First-principles data

| Crystal | Symmetry | System | experiment | Functional | Remark | Result |
|---|---|---|---|---|---|---|
| tetragonal Ag2ZnGeTe4 | I-4 | - | - | HSE06+D3 | - | calculated band gap 1.1 eV |
| trigonal Sc2Zr3N4 | P-3m1 | - | - | r²SCAN | the magnetic order is undecided | magnetic moment 0.0 μB/atom |
| rhombohedral Pd7Te2 | R-3 | - | - | DFT-LDA | - | density 11.60 g/cm³; energy above competing phases 12 meV/atom; states at Fermi level 0.42 per eV per atom |
| tetragonal nickel monoboride (NiB) | I41/amd | - | NiB (orthorhombic, Cmcm): formation enthalpy -46.4 kJ/mol (298 K) | r²SCAN | - | formation energy -0.2 eV/atom |
| triclinic NiGa3V4O16 | P-1 | - | - | r²SCAN+U | - | volume 11 Å³/atom |
| hexagonal Ni6Ge2Si | P-62m | - | - | r²SCAN | - | density 8.40 g/cm³; energy above competing phases -13 meV/atom; cohesive energy 4.85 eV/atom; states at Fermi level 0.26 per eV per atom |
| Ti2Co3Ni3 | P-6m2 | - | - | r²SCAN | - | density 8.07 g/cm³; energy above competing phases 59 meV/atom; cohesive energy 4.96 eV/atom; states at Fermi level 0.60 per eV per atom |
| trigonal AgTi3Te6 | P-31m | - | - | r²SCAN | the magnetic order is undecided | largest atomic moment 0.48 μB; magnetisation 0.04 T; size of the spin polarisation at Fermi level 64 %; lead of parallel spins over the best other order -2 meV per magnetic atom |
| CaAl2ThO6 | Pmn21 | - | - | HSE | - | calculated least direct gap 6.91 eV; calculated band gap with spin-orbit coupling 6.78 eV |
| orthorhombic Ba2PbSi2O6(SO4) | Pnma | - | - | r²SCAN | - | density 4.95 g/cm³; energy above competing phases 0 meV/atom; cohesive energy 5.66 eV/atom |
| cubic Li3FeO4 | I-43m | - | - | r²SCAN+U | - | formation energy -1.8 eV/atom |
| tetragonal PbZr3O8 | I-42m | - | - | r²SCAN | - | formation energy -3.0 eV/atom |
| monoclinic RbKCuVSe4 | C2 | - | - | r²SCAN+rVV10 | - | magnetic moment 0.0 μB/atom |
| La8PdTa6WO32 | P1 | (001) surface | - | r²SCAN | may be polar | surface energy 1.1 J/m2 |
| orthorhombic CaMgGe | Pnma | (101) slab | - | r²SCAN | - | adsorption energy of whole NH3 in r2SCAN -0.90 eV |
| trigonal KNbTe2 | P31m | - | - | r²SCAN+rVV10 | - | shear modulus 26 GPa; Young's modulus 65 GPa |
| monoclinic VTcSi4 | P21/m | (101) slab | - | r²SCAN | - | work function 4.5 eV |
| monoclinic BiNb2S4 | C2/m | - | - | r²SCAN+rVV10 | - | shear modulus 27 GPa; Young's modulus 71 GPa |
| rhombohedral Cd3ZnO4 | R-3m | - | - | r²SCAN+rVV10 | - | magnetic moment 0.0 μB/atom |
| trigonal CsThHf4Zr4N10 | P-3m1 | - | - | r²SCAN | - | density 9.85 g/cm³; energy above competing phases 111 meV/atom; cohesive energy 6.87 eV/atom; states at Fermi level 0.20 per eV per atom |
| tetragonal Ir4GaGe4 | P-4c2 | - | - | r²SCAN | - | density 12.72 g/cm³; energy above competing phases 43 meV/atom; cohesive energy 5.54 eV/atom; states at Fermi level 0.31 per eV per atom |
| monoclinic AgAu2Sc2InO6 | C2/m | - | - | r²SCAN | - | bulk modulus 141 GPa |
| monoclinic BaSrCdMoO6 | P21 | (001) slab, against: GaAs | - | band alignment (HSE06, as a correction to r²SCAN+rVV10) | from the mean of two faces 2.3 eV apart; about 0.5 eV less on a face of like energy | limiting barrier from GaAs by HSE06 0.61 eV |
| monoclinic LiCa6LaTi8O24 | Pm | - | - | r²SCAN | - | formation energy -3.4 eV/atom |